Relaxed structures from a DFT study of these cases:
- an O vacancy with added F near the interface of amorphous Al2O3 on monolayer MoS2
- an O vacancy near the interface of amorphous Al2O3 on monolayer MoS2

They can include metastable forms and reference structures, such as a clean host or a free molecule. Learned potentials proposed many of the starting structures, and made any amorphous part.

A periodic cell (Al60FH8Mo16O94S32, charge -1), relaxed in r2SCAN+rVV10:
211
Lattice="12.6898 0 0 0 10.9897 0 0 0 19.6064" pbc="T T T"
S 3.65 1.543 1.506
S 6.821 1.542 1.512
S 9.989 1.54 1.519
S 2.052 4.281 1.529
S 5.232 4.285 1.509
S 8.404 4.288 1.512
S 11.584 4.286 1.507
S 0.475 7.035 1.484
S 3.659 7.029 1.497
S 6.82 7.034 1.515
S 9.981 7.046 1.508
S 2.076 9.778 1.508
S 5.24 9.78 1.51
S 8.403 9.784 1.516
S 11.543 9.784 1.526
S 0.449 1.559 1.587
Mo 11.579 6.127 3.05
Mo 0.462 8.864 3.045
Mo 2.068 0.627 3.066
Mo 5.234 0.625 3.067
Mo 8.401 0.625 3.075
Mo 11.565 0.618 3.089
Mo 0.471 3.394 3.105
Mo 3.648 3.371 3.074
Mo 6.818 3.372 3.073
Mo 9.995 3.38 3.071
Mo 2.065 6.126 3.053
Mo 5.234 6.113 3.07
Mo 8.406 6.117 3.069
Mo 3.66 8.854 3.062
Mo 6.823 8.868 3.073
Mo 9.983 8.87 3.085
S 0.476 1.541 4.644
S 3.651 1.534 4.62
S 6.814 1.541 4.633
S 9.986 1.549 4.634
S 2.07 4.315 4.634
S 5.232 4.283 4.634
S 8.407 4.286 4.633
S 11.569 4.323 4.617
S 0.477 7.04 4.609
S 3.647 7.029 4.623
S 6.819 7.033 4.629
S 9.997 7.033 4.624
S 2.053 9.758 4.578
S 5.232 9.783 4.627
S 8.4 9.786 4.643
S 11.583 9.772 4.635
H 1.949 10.612 6.542
H 8.326 6.992 6.772
H 9.241 2.412 7.248
H 3.271 2.361 7.254
O 2.294 2.653 7.28
O 11.343 3.595 7.353
O 2.311 10.91 7.39
O 10.546 9.186 7.647
O 11.642 6.63 7.656
O 8.514 6.92 7.719
O 12.374 0.675 7.828
O 4.744 2.058 7.75
O 0.756 8.937 7.82
O 9.532 1.798 7.932
O 6.644 4.583 8.027
O 1.07 5.379 8.032
O 3.845 4.796 8.081
Al 11.996 4.962 8.134
Al 1.398 1.326 8.152
Al 10.231 7.592 8.189
Al 11.999 9.914 8.207
Al 11.399 2.138 8.274
Al 0.77 7.184 8.261
O 2.735 7.6 8.285
Al 5.244 3.626 8.402
Al 2.168 4.054 8.441
Al 2.534 9.404 8.443
O 4.557 9.925 8.412
Al 7.119 6.107 8.62
O 5.615 7.165 8.553
Al 5.165 0.643 8.697
Al 3.957 6.427 8.733
O 6.828 1.141 9.138
O 0.533 2.784 9.063
Al 8.542 1.498 9.39
Al 5.53 8.756 9.353
O 2.39 1.15 9.613
O 11.576 4.918 9.877
O 10.095 7.254 9.89
O 0.208 7.358 9.945
O 10.976 2.021 10.036
O 12.023 9.94 9.991
O 9.379 0.142 10.133
O 2.583 3.787 10.142
O 5.227 3.394 10.193
O 6.891 9.411 10.2
O 2.161 9.703 10.191
O 7.58 6.249 10.326
O 4.856 0.557 10.507
O 3.739 6.169 10.487
Al 1.554 2.389 10.606
O 8.029 2.657 10.65
Al 11.278 0.345 10.812
Al 11.675 3.445 10.812
Al 11.534 6.511 10.805
Al 3.101 0.187 10.939
Al 6.21 1.956 10.878
O 4.659 8.592 10.873
Al 0.595 8.862 10.875
Al 8.236 10.184 11.035
Al 3.971 4.464 11.098
Al 8.92 7.218 11.308
O 0.269 0.913 11.363
Al 3.439 7.555 11.603
Al 5.606 10.013 11.723
O 0.457 3.279 11.815
Al 6.827 5.687 11.814
O 9.177 8.913 11.763
O 7.05 0.251 11.964
O 1.764 7.874 11.982
O 2.618 1.722 12.12
Al 8.815 3.205 12.104
O 10.506 3.681 12.121
O 10.213 6.326 12.129
O 5.313 5.005 12.28
O 12.556 5.767 12.29
O 12.038 8.428 12.283
O 3.869 10.375 12.411
O 10.66 10.907 12.465
O 5.874 2.347 12.635
O 2.86 4.428 12.628
O 7.705 4.403 12.721
O 7.727 6.886 12.753
Al 0.78 1.573 12.911
Al 10.534 9.184 12.995
Al 0.975 4.465 13.101
O 8.809 1.86 13.212
Al 10.95 5.111 13.194
Al 0.523 7.269 13.192
O 6.171 9.104 13.168
O 3.989 7.168 13.311
Al 7.069 1.315 13.631
Al 3.211 2.756 13.602
Al 10.302 1.088 13.706
Al 6.087 3.898 13.708
O 1.416 0.1 13.829
Al 3.145 10.866 13.88
Al 3.346 5.641 14.025
O 11.992 1.581 14.052
O 1.474 2.89 14.117
Al 8.129 5.853 14.144
O 1.522 5.862 14.172
Al 4.889 8.449 14.151
O 12.158 4.346 14.336
O 9.639 4.895 14.395
F 1.149 8.398 14.423
O 9.33 8.902 14.355
O 4.333 3.948 14.484
O 3.757 1.345 14.644
O 11.808 6.985 14.697
Al 7.484 9.228 14.722
O 6.873 2.691 14.837
O 6.577 5.344 14.829
O 11.688 9.766 14.827
O 6.91 10.979 14.805
O 3.653 9.549 14.95
Al 0.197 0.01 15.077
O 9.778 0.466 15.216
Al 12.565 2.845 15.388
O 6.021 8.282 15.471
Al 0.019 5.614 15.718
O 3.624 5.916 15.82
O 8.527 6.673 15.757
Al 12.593 8.404 15.815
Al 10.264 7 15.878
Al 9.98 9.781 15.957
Al 9.892 4.326 16.094
O 0.442 1.323 16.248
O 10.775 2.805 16.232
Al 4.399 4.381 16.26
Al 4.071 1.467 16.406
O 8.207 9.681 16.443
O 1.057 9.804 16.428
O 0.671 4.095 16.493
Al 2.829 9.556 16.505
Al 7.045 0.07 16.648
Al 7.004 2.81 16.608
Al 7.096 5.582 16.612
O 11.024 5.562 16.609
O 0.91 7.009 16.611
Al 9.833 1.388 16.696
O 10.925 8.386 16.705
O 3.359 3.044 16.81
O 8.312 4.186 16.826
O 5.726 1.379 16.899
O 5.892 4.159 17.058
Al 2.586 6.631 17.107
O 3.026 0.224 17.192
O 8.146 1.488 17.152
Al 5.542 8.13 17.157
O 3.592 8.165 17.313
O 10.549 10.983 17.484
Al 1.294 0.652 17.616
Al 1.955 3.782 17.63
O 6.316 6.725 17.685
O 5.895 9.843 17.669
H 11.283 10.876 18.109
O 2.583 5.285 18.193
H 5.307 10.304 18.277
O 1.523 2.272 18.509
H 0.31 9.886 18.771
O 0.359 10.843 18.848
H 1.021 2.26 19.342

A periodic cell (Al60FH8Mo16O94S32, charge -1), relaxed in HSE06+D3(BJ):
211
Lattice="12.6898 0 0 0 10.9897 0 0 0 19.6064" pbc="T T T"
S 0.483 7.088 1.534
S 3.664 7.083 1.546
S 0.459 1.615 1.618
S 3.657 1.6 1.55
S 6.827 1.598 1.555
S 9.996 1.596 1.562
S 2.06 4.337 1.572
S 5.238 4.34 1.555
S 8.411 4.342 1.556
S 11.591 4.342 1.553
S 6.826 7.088 1.561
S 9.989 7.1 1.554
S 2.082 9.832 1.554
S 5.245 9.835 1.554
S 8.411 9.838 1.56
S 11.553 9.837 1.569
Mo 2.074 0.683 3.088
Mo 5.24 0.68 3.09
Mo 8.408 0.68 3.098
Mo 11.573 0.674 3.108
Mo 0.478 3.447 3.126
Mo 3.654 3.426 3.099
Mo 6.824 3.427 3.097
Mo 10.002 3.434 3.095
Mo 2.071 6.18 3.082
Mo 5.239 6.168 3.096
Mo 8.413 6.172 3.094
Mo 11.586 6.181 3.078
Mo 0.469 8.918 3.072
Mo 3.666 8.91 3.088
Mo 6.829 8.924 3.097
Mo 9.991 8.925 3.109
S 0.482 1.595 4.642
S 3.657 1.589 4.622
S 6.821 1.595 4.635
S 9.993 1.602 4.634
S 5.238 4.338 4.637
S 8.414 4.34 4.636
S 2.076 4.366 4.64
S 11.577 4.375 4.624
S 0.483 7.095 4.616
S 3.653 7.084 4.63
S 6.826 7.089 4.633
S 10.004 7.087 4.628
S 2.058 9.818 4.583
S 5.239 9.839 4.631
S 8.407 9.842 4.645
S 11.59 9.83 4.636
H 1.966 10.603 6.558
H 8.319 6.989 6.789
H 3.263 2.347 7.284
H 9.242 2.416 7.276
O 2.293 2.635 7.305
O 11.35 3.574 7.367
O 2.295 10.891 7.417
O 11.645 6.602 7.668
O 8.509 6.905 7.73
O 10.557 9.156 7.665
O 12.37 0.659 7.848
O 4.743 2.049 7.769
O 0.751 8.913 7.839
O 9.526 1.792 7.946
O 6.626 4.582 8.04
O 3.836 4.784 8.102
O 1.07 5.36 8.052
Al 1.39 1.312 8.174
Al 12.002 4.936 8.15
Al 10.238 7.565 8.2
Al 12 9.895 8.224
Al 11.395 2.122 8.287
Al 0.761 7.162 8.278
O 2.727 7.585 8.303
Al 5.236 3.616 8.419
O 4.554 9.921 8.416
Al 2.165 4.035 8.463
Al 2.512 9.385 8.463
Al 7.107 6.1 8.63
O 5.603 7.157 8.566
Al 5.159 0.635 8.712
Al 3.948 6.414 8.751
O 0.531 2.77 9.081
O 6.822 1.132 9.152
Al 8.538 1.482 9.401
Al 5.509 8.748 9.358
O 2.381 1.133 9.63
O 11.575 4.894 9.885
O 10.09 7.219 9.894
O 10.973 2.001 10.044
O 0.193 7.339 9.954
O 12.026 9.929 10.004
O 9.37 0.124 10.135
O 5.224 3.38 10.203
O 2.584 3.763 10.156
O 6.865 9.407 10.206
O 2.146 9.689 10.205
O 7.571 6.237 10.332
O 4.849 0.544 10.514
O 3.73 6.152 10.5
Al 1.551 2.371 10.621
O 8.031 2.645 10.651
Al 11.284 0.334 10.818
Al 11.681 3.422 10.816
Al 11.525 6.485 10.809
Al 3.094 0.169 10.944
Al 6.215 1.944 10.877
O 4.638 8.583 10.872
Al 0.584 8.837 10.881
Al 8.222 10.168 11.029
Al 3.97 4.448 11.103
Al 8.917 7.193 11.31
O 0.262 0.914 11.369
Al 3.425 7.543 11.603
O 9.165 8.893 11.744
Al 5.599 10.009 11.709
O 0.457 3.267 11.821
Al 6.825 5.67 11.817
O 7.048 0.241 11.957
O 1.751 7.851 11.977
O 2.611 1.702 12.131
Al 8.818 3.189 12.102
O 10.505 3.665 12.115
O 10.21 6.309 12.131
O 5.313 4.991 12.278
O 12.547 5.746 12.288
O 12.027 8.407 12.28
O 3.862 10.361 12.409
O 10.658 10.886 12.457
O 5.885 2.334 12.625
O 2.858 4.408 12.629
O 7.706 4.386 12.712
O 7.729 6.865 12.75
Al 0.775 1.562 12.916
Al 10.519 9.165 12.973
Al 0.969 4.449 13.102
O 6.165 9.097 13.146
O 8.816 1.841 13.202
Al 10.95 5.091 13.185
Al 0.511 7.246 13.183
O 3.98 7.16 13.304
Al 7.074 1.305 13.613
Al 3.197 2.747 13.601
Al 10.304 1.065 13.696
Al 6.087 3.878 13.694
O 1.407 0.091 13.828
Al 3.134 10.869 13.866
O 11.986 1.566 14.046
Al 3.343 5.626 14.008
O 1.465 2.877 14.115
Al 8.132 5.823 14.13
Al 4.876 8.455 14.124
O 1.519 5.847 14.154
O 12.155 4.329 14.33
O 9.317 8.897 14.328
O 9.64 4.871 14.38
F 1.129 8.38 14.408
O 4.333 3.928 14.467
O 3.747 1.338 14.634
O 11.798 6.961 14.683
Al 7.474 9.223 14.693
O 6.874 2.674 14.818
O 6.579 5.32 14.811
O 11.68 9.754 14.821
O 6.905 10.97 14.779
O 3.643 9.548 14.928
Al 0.192 10.98 15.073
O 9.774 0.449 15.2
Al 12.553 2.828 15.379
O 6.01 8.279 15.437
Al 0.008 5.595 15.705
O 8.531 6.644 15.733
O 3.615 5.887 15.8
Al 12.579 8.386 15.795
Al 10.262 6.973 15.859
Al 9.97 9.76 15.925
Al 9.885 4.307 16.076
O 0.431 1.307 16.239
O 10.762 2.786 16.219
Al 4.401 4.362 16.235
Al 4.064 1.454 16.39
O 8.197 9.67 16.41
O 1.047 9.784 16.413
O 0.661 4.077 16.478
Al 2.816 9.545 16.478
Al 7.038 0.057 16.615
Al 6.999 2.792 16.582
O 11.017 5.54 16.595
Al 7.091 5.559 16.585
O 0.898 6.99 16.588
Al 9.822 1.367 16.676
O 10.909 8.365 16.677
O 3.359 3.032 16.795
O 8.306 4.167 16.806
O 5.718 1.359 16.874
O 5.889 4.138 17.035
O 8.135 1.471 17.127
Al 2.574 6.612 17.075
Al 5.534 8.113 17.118
O 3.013 0.212 17.168
O 3.579 8.148 17.273
O 10.529 10.967 17.473
Al 1.291 0.649 17.605
Al 1.953 3.773 17.605
O 6.306 6.709 17.64
O 5.893 9.818 17.644
H 11.273 10.873 18.08
O 2.565 5.276 18.168
H 5.324 10.269 18.269
O 1.526 2.269 18.495
H 0.318 9.897 18.777
O 0.361 10.85 18.84
H 1.039 2.258 19.331
